Simulation summary

At the WC level, a sheet of Mg2PBr (remark: without LO-TO splitting) shows a top zone-centre optical mode of 419 cm⁻¹.